Calculations on the (001) surface of HoVO4 (holmium vanadate) (I41/a, tetragonal) (11.1 Å film) with hybrid DFT (HSE06) yield an ionization energy of 8.30 eV.
Calculations on the (010) surface of Al5As2Sb3 (Cm) (6.3 Å film) with hybrid DFT (HSE06) yield an ionization energy of 5.49 eV.
Calculations on the (11-20) surface of CsCdBiBr6 (P312) (14.5 Å film) with MS1 yield an ionization energy of 7.03 eV.
With DFT (r2SCAN), we obtain for GaZnAgSe3(010) surface (Cm, monoclinic) (6.0 Å film) an ionization energy of 5.85 eV.